DFT results

orthorhombic Al3Ba3Si [Imm2] by r2SCAN meta-GGA -> total magnetic moment per atom 0.10 Bohr magnetons per atom